DFT results

At the WC level, the (101) surface of Co2B (I4/mcm) (6.4 Å film) shows an electronic density of states near the Fermi level (within about 0.2 eV) of 1.222 states/eV per atom, a spin polarization near E$_{F}$ of -58.85 % and a highest spin magnetic moment among all atomic sites of 1.258 Bohr magnetons.